First-principles data

the tantalum silicide TaSi [Pnma] was studied in DFT-r2SCAN (remark: without LO-TO splitting), where its top zone-centre optical mode equals 449 cm^-1.
Within PET-OMat-S (machine-learned potential), the strontium zirconium nitride SrZrN2 [P4/nmm] (constrained to the SrTiN2 lattice) (remark: without LO-TO splitting) is found to have a top zone-centre optical mode of 829 cm^-1.
Within DFT-HSE06, GaAlS2Se [Cm] ((100) biaxial strain, ε = -0.5%) (remark: without LO-TO splitting) is found to have a top zone-centre optical mode of 502 cm^-1.
Within DFT-r2SCAN, Al4PSb3 [P-4m2] (remark: without LO-TO splitting) is found to have a top zone-centre optical mode of 385 cm^-1.
MnCoNiAl [F-43m] was studied in DFT-r2SCAN (remark: without LO-TO splitting), where its top zone-centre optical mode equals 339 cm^-1.
the Lu-Al compound LuAl [Pm-3m] was studied in DFT-PBEsol (remark: without LO-TO splitting), where its top zone-centre optical mode equals 241 cm^-1.
Within r2SCAN+D3(BJ), antimony sulfide bromide [P3m1] (remark: without LO-TO splitting) is found to have a top zone-centre optical mode of 279 cm^-1.
Within PET-OMAD-S+D3(BJ) (machine-learned potential), the strontium bismuth bromide Sr3BiBr3 [Pm-3m] (remark: without LO-TO splitting) is found to have a top zone-centre optical mode of 166 cm^-1.
Within PET-MAD-S 1.6 (machine-learned potential), B6P2AsSb3 [P3m1] ((10-10) biaxial strain, ε = -2.4%) (remark: without LO-TO splitting) is found to have a top zone-centre optical mode of 815 cm^-1.
Within DFT-PBEsol, CsYHgBr6 [P312] (at 1 GPa) (remark: without LO-TO splitting) is found to have a top zone-centre optical mode of 204 cm^-1.
Within rVV10+SOC, Ba2HfS2Se2 [I4/mmm] ((001) biaxial strain, ε = +1.2%) (remark: without LO-TO splitting) is found to have a top zone-centre optical mode of 315 cm^-1.
Pt2SSe [P-4m2] (uniaxially strained by -1% along [110]) was studied in PET-OMAD-S (machine-learned potential) (remark: without LO-TO splitting), where its top zone-centre optical mode equals 419 cm^-1.
n = 2 Ruddlesden–Popper Sr3Ti2O7 (sheared by +1.5% between the [100] and [001] axes) was studied in DFT-PBEsol (remark: without LO-TO splitting), where its top zone-centre optical mode equals 683 cm^-1.
RbMgN3O6 [R3] (on the lattice of CsMgN3O6) was studied in DFT-r2SCAN (remark: without LO-TO splitting), where its top zone-centre optical mode equals 1415 cm^-1.
Within DFT-PBEsol, the gallium aluminum nitride GaAl2N3 [P63mc] (under an applied pressure of 4 GPa) (remark: without LO-TO splitting) is found to have a top zone-centre optical mode of 855 cm^-1.
Within sX-LDA, PbCl4 [I-42m] (at 6 GPa) (remark: without LO-TO splitting) is found to have a top zone-centre optical mode of 380 cm^-1.
Within DFT-PBEsol, the Ni-Au-In compound NiAuIn [F-43m] (remark: without LO-TO splitting) is found to have a top zone-centre optical mode of 206 cm^-1.
ScAgCuIn [F-43m] was studied in DFT-r2SCAN (remark: without LO-TO splitting), where its top zone-centre optical mode equals 213 cm^-1.
the Nb-Ag compound Nb8Ag [I4/mmm] ((001) biaxial strain, ε = +0.5%) was studied in DFT-PBEsol (remark: without LO-TO splitting), where its top zone-centre optical mode equals 225 cm^-1.
CaMgSeS [Amm2] was studied in DFT-r2SCAN (remark: without LO-TO splitting), where its top zone-centre optical mode equals 354 cm^-1.
the Li-Zr-Cu compound LiZrCu4 [F-43m] (sheared by +1.5% between the [110] and [001] axes) was studied in DFT-r2SCAN (remark: without LO-TO splitting), where its top zone-centre optical mode equals 362 cm^-1.
the osmium palladium arsenide OsPdAs [F-43m] was studied in PET-OMat-S (machine-learned potential) (remark: without LO-TO splitting), where its top zone-centre optical mode equals 237 cm^-1.
Ca2In3GaTe8 [Pm] (+3.6% biaxial strain in the (010) plane) was studied in HSEsol (remark: without LO-TO splitting), where its top zone-centre optical mode equals 214 cm^-1.
Within DFT-r2SCAN, Cu2ZnSnSe3Te [Cm] ((001) biaxial strain, ε = -2.4%) (remark: without LO-TO splitting) is found to have a top zone-centre optical mode of 227 cm^-1.